DFT results

Q: What does PBE+SOC give for an ultrathin sheet of BiSc<sub>3</sub>Se<sub>2</sub>TeS<sub>3</sub> (remark: doubtful: it includes the strain energy of another functional's geometry)?
A: The alloy formation energy referenced to the corresponding BiSc<sub>3</sub>Se<sub>2</sub>Te<sub>4</sub> and BiSc<sub>3</sub>Se<sub>2</sub>S<sub>4</sub> sheets is -6.878 meV/atom.